Simulation summary

r²SCAN gives intermetallic Cu2Ga3 (C2/c) a reflectivity (450 nm) of 74 %, a reflectivity (550 nm) of 71 %, a reflectivity (633 nm) of 72 % and a reflectivity (650 nm) of 73 %. r²SCAN+U predicts that calcium scandium chromium oxide (CaScCr2O8) (I-4m2) has a reflectivity (450 nm) of 22 %, a reflectivity (550 nm) of 19 %, a reflectivity (633 nm) of 18 % and a reflectivity (650 nm) of 18 %. r²SCAN+rVV10 gives barium gold gallium antimonide (Ba2Au3GaSb4) (P-4m2) a reflectivity (450 nm) of 48 %, a reflectivity (550 nm) of 51 %, a reflectivity (633 nm) of 48 % and a reflectivity (650 nm) of 50 %. r²SCAN predicts that TiMoGe4 (C2/m) has a reflectivity (450 nm) of 55 %, a reflectivity (550 nm) of 52 %, a reflectivity (633 nm) of 53 % and a reflectivity (650 nm) of 54 %. r²SCAN gives intermetallic W4Rh5Cu (Pmmm) a reflectivity (450 nm) of 62 %, a reflectivity (550 nm) of 62 %, a reflectivity (633 nm) of 63 % and a reflectivity (650 nm) of 63 %. r²SCAN gives intermetallic Zr4Co3Rh (R-3m) a reflectivity (450 nm) of 46 %, a reflectivity (550 nm) of 45 %, a reflectivity (633 nm) of 49 % and a reflectivity (650 nm) of 49 %. r²SCAN+rVV10 predicts that silver tin telluride (Ag6SnTe4) (Fmm2) has a reflectivity (450 nm) of 44 %, a reflectivity (550 nm) of 46 %, a reflectivity (633 nm) of 47 % and a reflectivity (650 nm) of 47 %. r²SCAN gives intermetallic MgPdCuIn (F-43m) a reflectivity (450 nm) of 46 %, a reflectivity (550 nm) of 23 %, a reflectivity (633 nm) of 80 % and a reflectivity (650 nm) of 85 %. r²SCAN predicts that SrAgSn (Imm2) has a reflectivity (450 nm) of 54 %, a reflectivity (550 nm) of 56 %, a reflectivity (633 nm) of 53 % and a reflectivity (650 nm) of 53 %. r²SCAN gives intermetallic SrCu11 (I41/amd) a reflectivity (450 nm) of 56 %, a reflectivity (550 nm) of 62 %, a reflectivity (633 nm) of 68 % and a reflectivity (650 nm) of 71 %. r²SCAN gives intermetallic La2RuGa (P21/m) a reflectivity (450 nm) of 56 %, a reflectivity (550 nm) of 55 %, a reflectivity (633 nm) of 57 % and a reflectivity (650 nm) of 57 %. r²SCAN predicts that ordered Hf0.75Ti0.25 (P63/mmc) has a reflectivity (450 nm) of 55 %, a reflectivity (550 nm) of 59 %, a reflectivity (633 nm) of 56 % and a reflectivity (650 nm) of 56 %. r²SCAN predicts that intermetallic YPd3Ga2 (P63/mmc) has a reflectivity (450 nm) of 38 %, a reflectivity (550 nm) of 41 %, a reflectivity (633 nm) of 55 % and a reflectivity (650 nm) of 58 %. r²SCAN gives intermetallic AuIn6Sn2 (P-62m) a reflectivity (450 nm) of 82 %, a reflectivity (550 nm) of 82 %, a reflectivity (633 nm) of 81 % and a reflectivity (650 nm) of 81 %. r²SCAN predicts that copper arsenide (CuAs) (P63/mmc) has a reflectivity (450 nm) of 78 %, a reflectivity (550 nm) of 79 %, a reflectivity (633 nm) of 81 % and a reflectivity (650 nm) of 81 %. r²SCAN gives Nb4WIr5 (P4/mmm) a reflectivity (450 nm) of 59 %, a reflectivity (550 nm) of 57 %, a reflectivity (633 nm) of 52 % and a reflectivity (650 nm) of 52 %. r²SCAN gives Sc2SbSe (Pnma) a reflectivity (450 nm) of 36 %, a reflectivity (550 nm) of 36 %, a reflectivity (633 nm) of 32 % and a reflectivity (650 nm) of 32 %. r²SCAN predicts that intermetallic Mg4Ag15Al (P4/mmm) has a reflectivity (450 nm) of 56 %, a reflectivity (550 nm) of 80 %, a reflectivity (633 nm) of 95 % and a reflectivity (650 nm) of 95 %. r²SCAN+rVV10 predicts that barium scandium antimonide (BaSc2Sb2) (I4/mmm) has a reflectivity (450 nm) of 33 %, a reflectivity (550 nm) of 39 %, a reflectivity (633 nm) of 36 % and a reflectivity (650 nm) of 35 %. r²SCAN gives intermetallic TaVPt2 (P4/mmm) a reflectivity (450 nm) of 54 %, a reflectivity (550 nm) of 58 %, a reflectivity (633 nm) of 59 % and a reflectivity (650 nm) of 60 %. r²SCAN gives Ni2RuAl3 (P4/mmm) a reflectivity (450 nm) of 46 %, a reflectivity (550 nm) of 49 %, a reflectivity (633 nm) of 51 % and a reflectivity (650 nm) of 52 %. r²SCAN predicts that HfVCo (Imma) has a reflectivity (450 nm) of 58 %, a reflectivity (550 nm) of 60 %, a reflectivity (633 nm) of 61 % and a reflectivity (650 nm) of 61 %. r²SCAN+rVV10 gives thorium osmium rhodium telluride (Th4OsRhTe2) (P2/m) a reflectivity (450 nm) of 45 %, a reflectivity (550 nm) of 40 %, a reflectivity (633 nm) of 43 % and a reflectivity (650 nm) of 43 %. r²SCAN predicts that intermetallic La2CuAg (Pmc21) has a reflectivity (450 nm) of 48 %, a reflectivity (550 nm) of 58 %, a reflectivity (633 nm) of 63 % and a reflectivity (650 nm) of 65 %. r²SCAN gives TaRuPt2 (I4/mmm) a reflectivity (450 nm) of 56 %, a reflectivity (550 nm) of 56 %, a reflectivity (633 nm) of 58 % and a reflectivity (650 nm) of 59 %. r²SCAN gives cesium copper selenide (Cs3Cu8Se6) (C2/m) a reflectivity (450 nm) of 24 %, a reflectivity (550 nm) of 26 %, a reflectivity (633 nm) of 24 % and a reflectivity (650 nm) of 24 %. r²SCAN predicts that Sc2Zr2BiSb (I4mm) has a reflectivity (450 nm) of 42 %, a reflectivity (550 nm) of 39 %, a reflectivity (633 nm) of 47 % and a reflectivity (650 nm) of 48 %. r²SCAN+rVV10 predicts that bismuth platinum telluride (BiPt2Te2) (P63/mmc) has a reflectivity (450 nm) of 58 %, a reflectivity (550 nm) of 56 %, a reflectivity (633 nm) of 58 % and a reflectivity (650 nm) of 57 %. r²SCAN+rVV10 gives intermetallic BaMgAgBi2 (I-4m2) a reflectivity (450 nm) of 48 %, a reflectivity (550 nm) of 43 %, a reflectivity (633 nm) of 39 % and a reflectivity (650 nm) of 39 %. r²SCAN predicts that intermetallic YSc2Ga2 (P4/mbm) has a reflectivity (450 nm) of 45 %, a reflectivity (550 nm) of 49 %, a reflectivity (633 nm) of 55 % and a reflectivity (650 nm) of 56 %. r²SCAN predicts that hafnium silver nitride (Hf3AgN) (Cmcm) has a reflectivity (450 nm) of 46 %, a reflectivity (550 nm) of 54 %, a reflectivity (633 nm) of 50 % and a reflectivity (650 nm) of 50 %. r²SCAN gives intermetallic KSn2 (P63/mmc) a reflectivity (450 nm) of 64 %, a reflectivity (550 nm) of 66 %, a reflectivity (633 nm) of 68 % and a reflectivity (650 nm) of 70 %.